Crystal & Symmetry & Case & Theory & Remark & Result \\
\hline
Si(100)-(2×1), with one H on each dimer atom & - & reaction Si-H* + Mo(PhEt)2 → Si-Mo(PhEt)(PhEt·H)* (Mo(PhEt)2 = bis(ethylbenzene)molybdenum), 1.18 nm² cell, gas at 10 Pa & transition-state theory on HSE06-D3(BJ)//r2SCAN+rVV10 & r2SCAN+rVV10 missed its lab check on sticking probabilities; a lower path may exist; a structure isn't fully relaxed; an electron probably moves on adsorption; crowded by its periodic images; the saddle may be that of another motion & log10 of the site-normalized forward reaction rate in s⁻¹ at 250 °C, treating the reaction as irreversible -8.0 \\
amorphous SiO2 with 4.1 Si-CH3 per nm² & - & C atom (in a molecule with no bond to the surface; bonded to 3 H and N; one of 6 alike) of intact adsorbed HfCp(NMe2)3, coverage 0.69 per nm² & r2SCAN+rVV10 & one small patch, and a learned potential made the glass & length of the C–H bond 1.10 Å; length of the C–N bond 1.45 Å; height along the surface normal, measured from the adsorbate-free slab's topmost heavy atom 0.5 Å \\
amorphous-phase AlF$_3$ & - & reaction AlH3* → Al vacancy + AlH3(g) at a top Al atom (originally bonded to 5 F), 1.39 nm^2 surface supercell & r2SCAN+rVV10 & not checked against measurements; a state may be metastable; one site of one small amorphous model & energy cost of releasing the etch product from the surface into the gas phase 3.28 eV \\
the reaction NbCp(CO)4* → Nb(cyclo[CCHCHCHCH])(CO)4* + H* on Si-terminated NbSi2(10-12) precovered with 15.6 Nb per nm² & - & 2.05 nm² cell & harmonic transition-state theory on RPBE//rev-vdW-DF2 & the surface itself rearranges; it may split as it lands; the barrier may be too high, as the path starts above the reactants' lowest state; may be too fast, as any rise to the separated fragments isn't counted & log10 k$_f$(200 °C) in s⁻¹ -9.9; log10 k$_f$(300 °C) in s⁻¹ -5.8; log10 k$_f$(400 °C) in s⁻¹ -2.9 \\
(0001) surface of fluorinated α-Al$_2$O$_3$, 15.3 F atoms/nm² & - & reaction Al(C2H5)* + 2 F* → Al vacancy + AlF2(C2H5)(g) at a top Al atom (originally bonded to 3 O and 3 F), 1.37 nm^2 surface supercell & r2SCAN+rVV10 & not checked against measurements & energy cost of releasing the etch product from the surface into the gas phase 3.46 eV \\
rutile TiO2 with 2 Sc for Ti and 1 O vacancy in 8 formula units & - & lowest arrangement found, (110) film clamped to the lattice of MoO2, space group Cm, the ideal rutile cell's axes a ≤ b & GGA-PBEsol & the same calculation in r2SCAN+rVV10 missed its lab check; for one orientation of the dopants; r2SCAN+rVV10 missed a lab check of how strain shifts anatase's soft mode; undoped rutile TiO2 comes out much too soft & soft-mode wavenumber along a 172 cm-1; wavenumber of the soft transverse optical phonon polarised along b 172 cm-1; soft TO mode frequency for E ∥ c 351 cm-1; soft-mode fraction of the ionic dielectric tensor component ε$_{ion}$,aa 0.32; Δε$_{soft}$/ε$_{ion}$ along b 0.33; ratio of the soft-mode dielectric strength to the ionic permittivity along c 0.59 \\
Cl-terminated Si$_{0.5}$Ge$_{0.5}$(100)-(2×1) (one Cl per dimer atom) & - & SiH4 adsorbed, lateral cell area 1.22 nm², under 10 Pa of gas & transition-state theory on rev-vdW-DF2//r2SCAN+rVV10 & not checked against measurements; one random arrangement of the alloy & common logarithm of the fraction of sites occupied by the intact molecule at equilibrium at 250 °C, disregarding reactions -8.2 \\
Ga$_2$O$_3$ (amorphous) & - & O atom (neighbours Ga at 1.87 Å (which has 4 O), Ga at 1.88 Å (5 O), Ga at 2.02 Å (5 O); 2.95 Å from the defect) at an O vacancy holding one H (charge 0; as H on metal; the missing O was bonded to 3 Ga; nearest metals Ga at 1.9 Å, Ga at 2.0 Å, Ga at 3.0 Å, Ga at 3.0 Å and Ga at 3.0 Å) & LAK on r2SCAN geometries & a learned potential made the glass; this form is never the stable one in HSE06 & site-projected s spin magnetisation (PAW sphere) 0.006 electrons; p-projected spin density integrated over the atomic PAW sphere 0.061 electrons \\
the aqueous cleavage of the Si-Si bond of Si(OH)2-Si on an edge of a ten-atom cage cut from silicon and capped with H, as on a (100) face (a cluster model of silicon) by water & - & 3 further explicit waters, in pure water, direct path with no adduct & LC-ωPBE-D3(BJ)/SMD//B3LYP-D4 & this method missed its lab check & ΔG$_{RC}$ relative to isolated reactants (T = 25 °C) 9.2 kJ/mol; free energy of the first transition state (Si–O bond formation, Si–Si bond breaking and hydrogen transfer) with respect to the isolated reactants at 25 °C 81.8 kJ/mol; ΔG(INT) relative to isolated reactants (bond cleaved, new group on central atom, T = 25 °C) 74.2 kJ/mol; free energy of the second transition state (2 hydrogen transfers) with respect to the isolated reactants at 25 °C 75.2 kJ/mol; Gibbs energy ΔG of the post-reactive complex relative to the reactants at infinite separation (25 °C) -69.7 kJ/mol \\
fluorinated (110) surface of rutile GeO$_2$ with 5.6 terminal and 5.6 bridging F atoms per nm² & - & surface O atom (bonded to 3 Ge; 3.7 Å below the surface's top heavy atom; one of 6 alike) & PBEsol ΔSCF on r2SCAN+rVV10 geometries & its lab check passed, but had no case like this & vacuum-referenced O 1s core-level binding energy calibrated against one experimental peak 539.06 eV; O 1s relative binding energy (substrate line set to zero) -0.14 eV \\
TiSi$_2$(001) (Strukturbericht C54, clean surface) & - & surface Ti atom (bonded to H and 8 Si, and to C of the adsorbate; level with the adsorbate-free surface's top heavy atom) beside reacted Pt(MeCp)Me3 (split into C3H9Pt (on Si and Ti) and C6H7 (on Ti)), coverage 0.64 × 10¹⁴ cm⁻² & RPBE ΔSCF on r2SCAN+rVV10 geometries & its lab check passed, but had no case like this; the thin slab distorts; the surface is metastable, as it has a lower form; its calibration, in a metal, may not carry over; other products may be lower & E$_B$(Ti 2p3/2) (E$_F$ = 0, calibrated to one experimental line) 454.08 eV \\
cubic tantalum carbide & Fm$\bar{3}$m, #225 & random distribution of carbon vacancies, defect-to-lattice-site ratio 12.0:100, corresponding to 24% of the carbon positions & GGA-PBEsol & - & N(E$_F$) 0.35 states/(eV atom) \\
the gas-phase reaction Mo(CF3)F5 → MoF5 + CF3 & - & - & CCSD(T)//PBE0-D3(BJ) & - & ΔH$_{diss}$(298 K) of the bond 89.3 kJ/mol \\
gas-phase dissociation AlMe2(NHMe) → AlMe(NHMe) + CH3 & - & - & B2GP-PLYP-D3(BJ)//ωB97X-D3(BJ) & not checked against measurements & BDE(0 K) 3.48 eV \\
gas-phase DEA reaction CoS$_2$ + e⁻ → CoS + S⁻ & - & - & ωB97M-V//ωB97X-D3(BJ) & not checked against measurements; a ground state's spin is unsure & thermodynamic threshold energy at 0 K 0.44 eV \\
amorphous InGaZnO_x (In/Ga/Zn molar ratio 1/1/4) & - & Zn atom (neighbours O at 1.90, 1.92, 1.94 and 2.12 Å; nearest metal Zn at 2.66 Å; 3.96 Å from the defect) at interstitial H (charge 0; as H on metal; nearest metals Zn at 1.7 Å, Zn at 2.0 Å, Zn at 3.0 Å, Zn at 3.2 Å and In at 3.3 Å) & LAK on r2SCAN geometries & a learned potential made the glass; the structure isn't a minimum in HSE06; this form is never the stable one in HSE06 & site-projected s spin magnetisation (PAW sphere) -0.002 electrons; p-projected spin density integrated over the atomic PAW sphere -0.002 electrons; l = 2 spin population in the atom's PAW augmentation sphere 0.008 electrons \\